DFT results

When a defect pair of an interstitial oxygen atom and an interstitial oxygen atom in beta-silicon nitride [P6₃/m, #176] (q = 0, 3-fold coordinated N site, host N–Si bond lengths 1.73–1.74 Å) is calculated with r2SCAN (remark: such values missed their lab check), the initial-state chemical shift of the nitrogen 1s binding energy for one atom 3.5 Å from the centre of the defect, referenced to the perfect lattice is -0.36 eV, the initial-state chemical shift of the nitrogen 1s binding energy for one atom 3.6 Å from the centre of the defect, referenced to the perfect lattice is -0.20 eV, the initial-state chemical shift of the silicon 2p binding energy for one atom 3.6 Å from the centre of the defect, referenced to the perfect lattice is 0.22 eV, the initial-state chemical shift of the silicon 2p binding energy for one atom 4.0 Å from the centre of the defect, referenced to the perfect lattice is 0.57 eV and the initial-state chemical shift of the nitrogen 1s binding energy for one atom 4.5 Å from the centre of the defect, referenced to the perfect lattice is 0.48 eV.
When a nitrogen-on-gallium antisite in gallium nitride (GaN) (net charge +2 e) is calculated with r2SCAN (remark: such values missed their lab check), the initial-state chemical shift of the nitrogen 1s binding energy for one atom 0.0 Å from the centre of the defect, referenced to the perfect lattice is 7.61 eV, the initial-state chemical shift of the nitrogen 1s binding energy for one atom 1.3 Å from the centre of the defect, referenced to the perfect lattice is 2.86 eV, the ΔEB(N 1s) relative to the perfect crystal (initial state, mean of 2 atoms 1.4 Å from the defect centre) is 2.77 eV, the initial-state chemical shift of the nitrogen 1s binding energy for one atom 2.7 Å from the centre of the defect, referenced to the perfect lattice is -0.78 eV, the initial-state chemical shift of the nitrogen 1s binding energy for one atom 3.2 Å from the centre of the defect, referenced to the perfect lattice is 0.80 eV and the ΔEB(N 1s) relative to the perfect crystal (initial state, mean of 2 atoms 3.3 Å from the defect centre) is 0.88 eV.
We ran r2SCAN on Ga on Al's site next to interstitial H in wurtzite AlN [P63mc] (charge -1) (remark: such values missed their lab check) and found that its ΔEB(N 1s) relative to the perfect crystal (initial state, mean of 2 atoms 1.7 Å from the defect centre) is -0.43 eV, its initial-state chemical shift of the nitrogen 1s binding energy for one atom 2.4 Å from the centre of the defect, referenced to the perfect lattice is -0.90 eV, its initial-state N 1s BE shift vs. pristine bulk (one atom at 2.8 Å from the defect center, lower-valued of 2 distinct environments there) is -0.61 eV, its initial-state ΔEB(N 1s) w.r.t. perfect crystal (one atom at r = 2.8 Å from defect center, higher-valued of 2 site types at this r) is -0.20 eV, its initial-state chemical shift of the nitrogen 1s binding energy for one atom 3.0 Å from the centre of the defect, referenced to the perfect lattice is -0.19 eV and its ΔEB(N 1s) relative to the perfect crystal (initial state, mean of 2 atoms 3.3 Å from the defect centre) is -0.90 eV.